(Y, Al) co-substituted perovskite SrTiO3 (1 Y on Sr sites and 1 Al on Ti sites per 8 formula units), single SQS, zero stress, space group P1, pseudocubic axes with a ≤ b ≤ c; LDA (remark: not checked against measurements); lattice constant a: 3.821 Å; lattice constant b: 3.831 Å; lattice constant c: 3.836 Å; volume per formula unit: 56.16 Å³; mean bond angle at the anions that join octahedra: 165.2 degrees; largest deviation of a cell angle from 90°: 0.1 degrees
cluster of 3 copper atoms on the (101) face of α-cristobalite SiO2 bearing 4.9 silicon-bound CH3 groups per square nanometer, most stable isomer lying flat on the surface; r2SCAN+rVV10 (remark: the flat form isn't level); shortest Cu-Cu distance within the cluster: 2.27 Å; shortest distance to a surface H atom: 1.87 Å; net Bader charge on the cluster: 0.05 e; net Hirshfeld spin moment on the cluster: 0.9 μB; adhesion energy against the free cluster frozen in this shape (positive if bound): 0.96 eV